DFT results

formula & space group & system & method & remark & surface energy [J/m²] \\
\hline
(100) GaAl$_5$ surface & C2/m & 18.1 Å slab & PBE+rVV10L & doubtful: it includes the strain energy of another functional's geometry & 1.1 \\